## (Al, Sb) co-doped anatase TiO₂ (2 Al_Ti + 2 Sb_Ti in 8 f.u.), energetically most favorable arrangement found, stress-free (C2/m), referred to the ideal anatase cell with a ≤ b
PBEsol on r2SCAN+rVV10 geometries results
remark: this method missed its lab check
optical dielectric constant along the a axis: 5.19
electronic dielectric constant ε∞ along b: 5.13
ε^∞_cc: 4.87

## perovskite-type SrTiO₃ in which lanthanum replaces 1 of the strontium atoms and aluminum replaces 1 of the titanium atoms in 4 formula units, (001) thin film with +1% in-plane biaxial strain, most stable arrangement tested, P1 phase, a ≤ b in pseudocubic notation
LDA results
remark: the same calculation in PBEsol on the r2SCAN+rVV10 structure missed its lab check; for one orientation of the dopants
optical dielectric constant along the a axis: 5.77
electronic dielectric constant ε∞ along b: 5.63
ε^∞_cc: 5.72

## perovskite phase of SrTiO₃, (111) film clamped to the lattice of SrVO3, space group P-1, pseudocubic axes a ≤ b ≤ c
PBEsol results
remark: the same calculation in PBEsol on the r2SCAN+rVV10 structure missed its lab check
optical dielectric constant along the a axis: 6.29
electronic dielectric constant ε∞ along b: 6.30
ε^∞_cc: 6.29

## Ruddlesden–Popper (RP) compound Ba₂HfO₄, SG I4/mmm, stress = 0, ideal RP axes a ≤ b
LDA results
remark: the same calculation in PBEsol on the r2SCAN+rVV10 structure missed its lab check
optical dielectric constant along the a axis: 4.42
electronic dielectric constant ε∞ along b: 4.42
ε^∞_cc: 4.56

## perovskite CaHfO3, (110) film at +2% biaxial strain, space group Pnma, pseudocubic axes a ≤ b
LDA results
remark: the same calculation in PBEsol on the r2SCAN+rVV10 structure missed its lab check
optical dielectric constant along the a axis: 4.48
electronic dielectric constant ε∞ along b: 4.48
ε^∞_cc: 4.44

## perovskite phase of SrTiO₃, C2/m phase, (110) film, biaxial strain of -1%, a ≤ b in pseudocubic notation
LDA results
remark: the same calculation in PBEsol on the r2SCAN+rVV10 structure missed its lab check
optical dielectric constant along the a axis: 6.36
electronic dielectric constant ε∞ along b: 6.36
ε^∞_cc: 6.33

## (In, Mo) co-doped anatase TiO₂ (2 In_Ti + 1 Mo_Ti in 8 f.u.), most stable arrangement identified, P1 cell fully relaxed at 0 GPa, ideal anatase axis convention with a ≤ b
PBEsol results
remark: the same calculation in PBEsol on the r2SCAN+rVV10 structure missed its lab check
optical dielectric constant along the a axis: 5.80
electronic dielectric constant ε∞ along b: 6.09
ε^∞_cc: 5.65

## TiO₂ with a rutile-type crystal structure, -3% biaxially strained (001) layer, P42/mnm symmetry, axes in the ideal rutile setting, a ≤ b
LDA results
remark: the same calculation in PBEsol on the r2SCAN+rVV10 structure missed its lab check
optical dielectric constant along the a axis: 7.72
electronic dielectric constant ε∞ along b: 7.72
ε^∞_cc: 8.67

## rutile-type TiO₂ with 1 substitutional Al on the Ti sublattice and 1 interstitial H per 16-formula-unit cell, most stable ordering identified (P1), optimized at zero stress, undistorted rutile axes labeled so that a ≤ b
LDA results
remark: the same calculation in PBEsol on the r2SCAN+rVV10 structure missed its lab check; the rutile cell can't hold a distortion that may lower it
optical dielectric constant along the a axis: 6.83
electronic dielectric constant ε∞ along b: 6.93
ε^∞_cc: 8.17

## superlattice built from repeated rutile TiO₂/ZrO₂ (100) bilayers, alternating 1 and 3 cation layers, zero stress, space group P2, axes of the ideal rutile cell
PBEsol on r2SCAN+rVV10 geometries results
remark: this method missed its lab check
optical dielectric constant along the a axis: 5.32
electronic dielectric constant ε∞ along b: 5.34
ε^∞_cc: 5.72

## Ruddlesden–Popper (RP) compound Sr₃Ti₂O₇, (001)-oriented film under +1% biaxial strain, space group I4/mmm, axes of the ideal Ruddlesden-Popper cell with a ≤ b
LDA results
remark: the same calculation in PBEsol on the r2SCAN+rVV10 structure missed its lab check; its symmetry isn't settled
optical dielectric constant along the a axis: 5.52
electronic dielectric constant ε∞ along b: 5.52
ε^∞_cc: 5.31

## rutile TiO2 with 1 Si for Ti in 8 formula units, (001) film at +2% biaxial strain, space group C2, the ideal rutile cell's axes a ≤ b
LDA results
remark: the same calculation in PBEsol on the r2SCAN+rVV10 structure missed its lab check
optical dielectric constant along the a axis: 6.49
electronic dielectric constant ε∞ along b: 6.49
ε^∞_cc: 8.05

## (Al + Ta)-doped rutile TiO₂ (8-f.u. cell, Ti sites substituted with 1 Al and 1 Ta), lowest-energy arrangement considered, (101) film with in-plane lattice parameters fixed to those of IrO₂, SG P1, axes as in ideal rutile
LDA results
remark: the same calculation in PBEsol on the r2SCAN+rVV10 structure missed its lab check; for one orientation of the dopants
optical dielectric constant along the a axis: 6.75
electronic dielectric constant ε∞ along b: 6.51
ε^∞_cc: 7.57

## Zr-doped SrTiO₃ perovskite (1 Zr replacing Ti per 4 f.u.), film orientation: (111), biaxial strain: 0%, SG: P1, axes: pseudocubic, a ≤ b ≤ c
LDA results
remark: the same calculation in PBEsol on the r2SCAN+rVV10 structure missed its lab check; for one orientation of the dopants
optical dielectric constant along the a axis: 5.71
electronic dielectric constant ε∞ along b: 5.71
ε^∞_cc: 5.58

## perovskite (SrTiO₃)_8 cell with 1 Sr missing and W occupying 1 of the Ti positions, lowest arrangement found, stress-free, space group R3, pseudocubic axes a ≤ b ≤ c
PBEsol on r2SCAN+rVV10 geometries results
remark: this method missed its lab check
optical dielectric constant along the a axis: 6.14
electronic dielectric constant ε∞ along b: 6.14
ε^∞_cc: 6.14

## oxygen-deficient Al-doped rutile TiO₂ (2 Ti-site Al and 1 O vacancy in 8 f.u.), lowest arrangement found, (101) film at 0% biaxial strain, space group Cm, the ideal rutile cell's axes
PBEsol results
remark: the same calculation in PBEsol on the r2SCAN+rVV10 structure missed its lab check
optical dielectric constant along the a axis: 5.50
electronic dielectric constant ε∞ along b: 5.51
ε^∞_cc: 6.46

## TiO₂/HfO₂ superlattice (anatase structure, (001) orientation), 1 and 1 cation planes in turn, stress-free, space group C2, the ideal anatase cell's axes a ≤ b
LDA results
remark: the same calculation in PBEsol on the r2SCAN+rVV10 structure missed its lab check
optical dielectric constant along the a axis: 5.39
electronic dielectric constant ε∞ along b: 5.39
ε^∞_cc: 4.93

## Ca-doped SrTiO₃ perovskite (4 Ca replacing Sr per 8 f.u.), one quasi-random cell, (001) film clamped to the lattice of SrMoO3, space group Pm, pseudocubic axes a ≤ b
PBEsol on r2SCAN+rVV10 geometries results
remark: this method missed its lab check; for one orientation of the dopants
optical dielectric constant along the a axis: 5.27
electronic dielectric constant ε∞ along b: 5.54
ε^∞_cc: 5.86

## oxygen-deficient Al-doped rutile TiO₂ (2 Ti-site Al and 1 O vacancy in 24 f.u.), lowest arrangement found, stress-free, space group Amm2, the ideal rutile cell's axes a ≤ b
LDA results
remark: the same calculation in PBEsol on the r2SCAN+rVV10 structure missed its lab check
optical dielectric constant along the a axis: 6.62
electronic dielectric constant ε∞ along b: 6.62
ε^∞_cc: 8.02

## anatase TiO2 with 1 Al for Ti and 1 Ta for Ti in 8 formula units, lowest arrangement found, stress-free, space group P-42m, the ideal anatase cell's axes a ≤ b
PBEsol on r2SCAN+rVV10 geometries results
remark: this method missed its lab check
optical dielectric constant along the a axis: 6.17
electronic dielectric constant ε∞ along b: 6.17
ε^∞_cc: 5.70

## rs-MgO (16-f.u. supercell, 2 Mg replaced with Be), (111)-oriented film, +1% biaxial epitaxial strain, one SQS supercell, P1 symmetry, apc ≤ bpc ≤ cpc
LDA results
remark: the same calculation in PBEsol on the r2SCAN+rVV10 structure missed its lab check
optical dielectric constant along the a axis: 3.15
electronic dielectric constant ε∞ along b: 3.15
ε^∞_cc: 3.17

## anatase TiO2 with 2 Ge for Ti in 8 formula units, one quasi-random cell, stress-free, space group C2/m, the ideal anatase cell's axes a ≤ b
PBEsol on r2SCAN+rVV10 geometries results
remark: this method missed its lab check
optical dielectric constant along the a axis: 6.06
electronic dielectric constant ε∞ along b: 6.04
ε^∞_cc: 5.81

## (Gd + Ta)-doped rutile TiO₂ (8-f.u. cell, Ti sites substituted with 1 Gd and 1 Ta), lowest-energy configuration found, relaxed to zero stress, space group Cm, parent rutile axes with a ≤ b
PBEsol results
remark: the same calculation in PBEsol on the r2SCAN+rVV10 structure missed its lab check; its symmetry isn't settled
optical dielectric constant along the a axis: 6.05
electronic dielectric constant ε∞ along b: 6.05
ε^∞_cc: 7.12

## (Ca + Ta)-doped rutile TiO₂ (8-f.u. cell, Ti sites substituted with 1 Ca and 2 Ta), lowest-energy configuration found, relaxed to zero stress, space group Cm, parent rutile axes with a ≤ b
LDA results
remark: the same calculation in PBEsol on the r2SCAN+rVV10 structure missed its lab check
optical dielectric constant along the a axis: 6.15
electronic dielectric constant ε∞ along b: 6.15
ε^∞_cc: 6.82

## superlattice built from repeated rutile TiO₂/ZrO₂ (110) bilayers, alternating 3 and 1 cation layers, stress-free, space group Pm, axes of the ideal rutile cell with a ≤ b
PBEsol results
remark: the same calculation in PBEsol on the r2SCAN+rVV10 structure missed its lab check; the rutile cell can't hold a distortion that may lower it; functionals give different space groups
optical dielectric constant along the a axis: 6.05
electronic dielectric constant ε∞ along b: 6.05
ε^∞_cc: 7.32

## rutile-phase TiO₂ with 6 substitutional Sn on the Ti sublattice per 8-formula-unit supercell, one special quasirandom structure, stress-free, monoclinic Cm, axes of the ideal rutile cell ordered a ≤ b
PBEsol on r2SCAN+rVV10 geometries results
remark: this method missed its lab check
optical dielectric constant along the a axis: 4.98
electronic dielectric constant ε∞ along b: 4.98
ε^∞_cc: 5.58

## superlattice built from repeated rutile TiO₂/GeO₂ (100) bilayers, 2 and 1 cation planes in turn, stress-free, space group Pnnm, the ideal rutile cell's axes
PBEsol results
remark: the same calculation in PBEsol on the r2SCAN+rVV10 structure missed its lab check
optical dielectric constant along the a axis: 5.91
electronic dielectric constant ε∞ along b: 5.92
ε^∞_cc: 7.50

## perovskite SrHfO3 with 2 Y for Hf and 1 O vacancy in 8 formula units, lowest arrangement found, stress-free, space group Pm, pseudocubic axes a ≤ b ≤ c
LDA results
remark: the same calculation in PBEsol on the r2SCAN+rVV10 structure missed its lab check
optical dielectric constant along the a axis: 4.38
electronic dielectric constant ε∞ along b: 4.34
ε^∞_cc: 4.34

## perovskite-type SrTiO₃ in which sodium replaces 1 of the strontium atoms and fluorine replaces 1 of the oxygen atoms in 4 formula units, stress-free monoclinic Cm phase, most stable ordering found, pseudocubic frame with a ≤ b ≤ c
PBEsol results
remark: the same calculation in PBEsol on the r2SCAN+rVV10 structure missed its lab check; its symmetry isn't settled
optical dielectric constant along the a axis: 5.78
electronic dielectric constant ε∞ along b: 5.40
ε^∞_cc: 5.73

## superlattice built from repeated rutile TiO₂/ZrO₂ (101) bilayers, 1/1 cation-layer stacking, stress-free Pc structure, axes of the ideal rutile cell
PBEsol results
remark: the same calculation in PBEsol on the r2SCAN+rVV10 structure missed its lab check
optical dielectric constant along the a axis: 5.65
electronic dielectric constant ε∞ along b: 5.83
ε^∞_cc: 6.59

## a (001) superlattice of rutile TiO2 and SnO2, 2 and 2 cation planes in turn, stress-free, space group P-421m, the ideal rutile cell's axes a ≤ b
r2SCAN+rVV10 results
remark: not checked against measurements; from finite fields, so perhaps 2-3% low
optical dielectric constant along the a axis: 4.98
electronic dielectric constant ε∞ along b: 4.98
ε^∞_cc: 5.61

## perovskite CaTiO3 with 1 Hf for Ti in 8 formula units, stress-free, space group P1, pseudocubic axes a ≤ b ≤ c
LDA results
remark: the same calculation in PBEsol on the r2SCAN+rVV10 structure missed its lab check
optical dielectric constant along the a axis: 5.99
electronic dielectric constant ε∞ along b: 6.03
ε^∞_cc: 5.99